Nb2C(11-20) surface (P-3m1), 4.7 Å thick film; optB88-vdW; WF: 3.2 eV
Cu2Ni4Pd (Cm); MACE-MPA-0 (machine-learned potential); formation energy from the elements: 0.0 eV/atom
SnO2 (P-3m1); LDA (remark: doubtful); directionally averaged hole effective mass (harmonic mean): 2.990 mₑ
ordered W0.5Mo0.5SSe (Pmc2_1), freestanding sheet, 2-layer; rev-vdW-DF2; E_vac − E_CBM: 4.2 eV
Fe11Co2Pt2Ni (Pmm2), neutral Ni-on-Pt antisite (next to 2 Co, 10 Fe and 2 Ni), 32-atom cell, from the pure elements; SevenNet-l3i5 (machine-learned potential); E_f: 0.4 eV
Y5Pd2Ag (Fmmm), neutral Pd vacancy, 32-atom cell; optB88-vdW; density of states within about 0.4 eV of the Fermi energy: 1.204 states/eV per atom
ThNAt (P4/nmm), freestanding sheet, number of layers: 1; rVV10; IP: 5.8 eV
Cu3BiS4 (Pmn21), (010) surface, 13.0 Å film; r2SCAN; γ_surf: 0.3 J m⁻²
Hf3Ti7Ga3Sb3 (P-62m), neutral Hf-on-Ga antisite, 32-atom cell, from the pure elements; PBEsol; E_f: 2.5 eV
TiNb2Cu (P4mm); HSE06; density of states within about 0.2 eV of the Fermi energy: 0.692 states/eV per atom; average v_F: 4.513 10⁵ m/s
NaAgC2(110) surface (P4/mmm), 7.9 Å thick film; r2SCAN; γ_surf: 0.2 J m⁻²
SrAg7Zn5 (C2), neutral Ag vacancy (next to 7 Ag, 1 Sr and 6 Zn), 26-atom cell, from the pure elements; PBEsol; E_f: 1.0 eV